Calculated properties

crystal; system; theory; remark; result
a-InGaZnO4 at a low density of 4.75 g/cm³; "O atom (bonded to 1 In, 1 Ga and 2 Zn; 3.29 Å from the defect) at an O vacancy holding one H (charge +1; as H on metal; the missing O was bonded to 1 In, 2 Ga and 1 Zn; nearest metals Ga at 1.9 Å, Ga at 2.2 Å, In at 2.3 Å, Zn at 2.5 Å and Ga at 3.0 Å)"; r2SCAN; "such values missed their lab check; a learned potential made the glass"; "nuclear quadrupole coupling constant C_Q of ¹⁷O 2.49 MHz; quadrupole asymmetry parameter η 0.62"
amorphous mixed oxide of indium, gallium and zinc in the atomic proportions 1:2:1; "O atom (bonded to 1 In and 2 Ga; 3.32 Å from the defect) at an O vacancy (charge 0; the missing O was bonded to 3 In and 1 Ga; nearest metals In at 1.3 Å, Ga at 2.0 Å, In at 2.4 Å, In at 2.5 Å and Zn at 3.1 Å)"; HSE06 on r²SCAN geometries; "such values missed their lab check; a learned potential made the glass"; nuclear quadrupole coupling constant C_Q of ¹⁷O 5.82 MHz
amorphous mixed oxide of indium, gallium and zinc in the atomic proportions 5:1:6; O atom (bonded to 2 In and 1 Zn at 1.90 to 2.16 Å), quenched sample no. 2, free of defects; HSE06 on r²SCAN geometries; "such values missed their lab check; a learned potential made the glass"; nuclear quadrupole coupling constant C_Q of ¹⁷O 3.51 MHz
amorphous indium zinc oxide with an atomic In:Zn ratio of 5:1; O atom (bonded to 4 In at 2.05 to 2.40 Å), quenched sample no. 2, free of defects; LAK on r²SCAN geometries; "such values missed their lab check; a learned potential made the glass"; nuclear quadrupole coupling constant C_Q of ¹⁷O -2.12 MHz
amorphous mixed oxide of indium, gallium and zinc in the atomic proportions 1:3:2; O atom (bonded to 2 Ga and 2 Zn at 1.86 to 2.13 Å), quenched sample no. 5, free of defects; r2SCAN; "such values missed their lab check; a learned potential made the glass"; "nuclear quadrupole coupling constant C_Q of ¹⁷O -2.42 MHz; quadrupole asymmetry parameter η 0.43"
amorphous In-Ga-Zn oxide (In:Ga:Zn = 3:1:2); "O atom (bonded to 2 In and 1 Zn; 3.41 Å from the defect) at an O vacancy holding one H (charge +1; as H on metal; the missing O was bonded to 2 In, 1 Ga and 1 Zn; nearest metals Zn at 2.0 Å, In at 2.1 Å, Ga at 2.3 Å, In at 2.5 Å and Zn at 3.2 Å)"; LAK on r²SCAN geometries; "such values missed their lab check; a learned potential made the glass"; nuclear quadrupole coupling constant C_Q of ¹⁷O 4.93 MHz
amorphous Ga-Zn oxide (Ga:Zn = 2:1); "O atom (bonded to 2 Ga and 1 Zn; 2.75 Å from the defect) at an O vacancy holding two H (charge +2; as one H on metal and a hydroxyl; the missing O was bonded to 3 Ga; nearest metals Ga at 1.6 Å, Ga at 2.0 Å, Ga at 2.3 Å, Zn at 3.1 Å and Ga at 3.2 Å)"; r2SCAN; "such values missed their lab check; a learned potential made the glass"; "nuclear quadrupole coupling constant C_Q of ¹⁷O 4.38 MHz; quadrupole asymmetry parameter η 0.72"
amorphous mixed oxide of indium, gallium and zinc in the atomic proportions 2:1:1; O atom (bonded to 2 In and 1 Ga at 1.87 to 2.14 Å), quenched sample no. 7, free of defects; LAK on r²SCAN geometries; "such values missed their lab check; a learned potential made the glass"; nuclear quadrupole coupling constant C_Q of ¹⁷O 5.45 MHz
amorphous In-Ga-Zn oxide (In:Ga:Zn = 4:2:3); "O atom (bonded to 2 In and 2 Zn; 3.34 Å from the defect) at interstitial H (charge +1; as a hydroxyl; nearest metals Zn at 2.3 Å, Zn at 2.4 Å, Zn at 2.4 Å, In at 2.5 Å and Ga at 3.0 Å)"; LAK on r²SCAN geometries; "such values missed their lab check; a learned potential made the glass; the sign means little, as η is near 1"; nuclear quadrupole coupling constant C_Q of ¹⁷O -2.56 MHz
amorphous mixed oxide of indium, gallium and zinc in the atomic proportions 1:1:2; "O atom (bonded to 1 In, 1 Ga and 1 Zn; 3.95 Å from the defect) at interstitial H (charge +1; as a hydroxyl; nearest metals In at 2.5 Å, Zn at 2.5 Å, In at 2.7 Å, In at 2.7 Å and Zn at 2.7 Å)"; LAK on r²SCAN geometries; "such values missed their lab check; a learned potential made the glass"; nuclear quadrupole coupling constant C_Q of ¹⁷O 4.46 MHz
amorphous mixed oxide of indium, gallium and zinc in the atomic proportions 2:1:2; "O atom (bonded to 2 In, 1 Ga and 1 Zn; 3.78 Å from the defect) at an O vacancy holding two H (charge +2; as one H on metal and a hydroxyl; the missing O was bonded to 1 In, 1 Ga and 2 Zn; nearest metals Zn at 1.8 Å, Zn at 2.0 Å, Ga at 2.2 Å, In at 2.9 Å and Zn at 3.3 Å)"; HSE06 on r²SCAN geometries; "such values missed their lab check; a learned potential made the glass; the sign means little, as η is near 1"; nuclear quadrupole coupling constant C_Q of ¹⁷O -3.35 MHz
non-crystalline Ga2O3; "O atom (bonded to 3 Ga; 2.33 Å from the defect) at an O vacancy holding two H (charge 0; as two H on metals; the missing O was bonded to 4 Ga; nearest metals Ga at 1.8 Å, Ga at 2.1 Å, Ga at 2.2 Å, Ga at 2.3 Å and Ga at 3.2 Å)"; HSE06 on r²SCAN geometries; "such values missed their lab check; a learned potential made the glass"; nuclear quadrupole coupling constant C_Q of ¹⁷O 4.47 MHz